Calculated properties

| Crystal | System | Theory | Remark | Closest bonding distance of adsorbate S to surface Ge [Å] | Closest bonding distance of adsorbate S to surface Si [Å] |
|---|---|---|---|---|---|
| atomic S adsorbed on Si0.5Ge0.5(100)-(2×1), with one H on each dimer atom | coverage 0.82 per nm² | r2SCAN+rVV10 | one random arrangement of the alloy; a bond of the surface opens | 2.26 | 2.15 |